First-principles data

A surface Zn atom (bonded to 2 F and O, and to O of the adsorbate; 0.2 Å below the adsorbate-free surface's top heavy atom) beside intact adsorbed iPrOH on fluorinated wurtzite ZnO(10-10) (F coverage 11.9 nm⁻²) (adsorption density 0.75 nm⁻²) was studied in r2SCAN+rVV10 (remark: the surface is metastable, as it has a lower form; a bond of the surface opens), where its length of the shortest zinc–fluorine bond equals 1.90 angstrom, its maximum Zn–F bond length equals 1.96 angstrom, its d(Zn–O) equals 1.94 angstrom and its Zn–O bond length to the adsorbate equals 1.98 angstrom.